{"compound": "Sc2GeS5", "space_group": "C2/c, monoclinic", "method": "r2SCAN+rVV10", "calculated energy band gap [eV]": 1.75}
{"compound": "NbVO4F2", "space_group": "P3221, trigonal", "method": "r2SCAN+rVV10", "calculated energy band gap [eV]": 2.30}
{"compound": "CaMnZnP2", "space_group": "P3m1, trigonal", "method": "hybrid DFT (HSE06)", "calculated energy band gap [eV]": 1.52}
{"compound": "Hg2SeS4", "space_group": "C2, monoclinic", "method": "hybrid DFT (HSE06)", "calculated energy band gap [eV]": 2.29}